Computed values

When HfWCN [P3m1, No. 156] is calculated with DFT-r2SCAN, the density of states within about 0.4 eV of the Fermi level is 0.365 states/eV per atom.

When a neutral Mo vacancy in W2MoN3 [P-6m2] (under +2% of biaxial strain in the (0001) plane, 24-atom cell) is calculated with DFT-PBE, the density of states within about 0.4 eV of the Fermi level is 0.462 states/eV per atom.